{"compound": "Sc₃Fe₇Al₂", "space_group": "R3̄m, No. 166", "method": "r²SCAN", "number of electrons in occupied 3d states per Sc atom": 1.9, "Sc 3d-band center vs. EF (occupied states) [eV]": -1.55, "number of electrons in occupied 3d states per Fe atom": 6.8, "Fe 3d-band center vs. EF (occupied states) [eV]": -2.20, "number of electrons in occupied 3p states per Al atom": 2.6, "Al 3p-band center vs. EF (occupied states) [eV]": -3.20}